First-principles data

Task: estimate the r2SCAN meta-GGA result for Co replacing W at the peak of the γ-surface path for a 1/2[1-11] displacement on (110) in cubic W [Im-3m].
Answer: magnetic moment of Co (on the site nearest the fault plane) 1.73 μB and magnetic moment of Co (far from the fault) 1.89 μB

Q: What does optB86b-vdW on r2SCAN geometries give for a substitutional Co atom in cubic Ta [Im-3m]?
A: The magnetic moment of Co is 0.0 μB.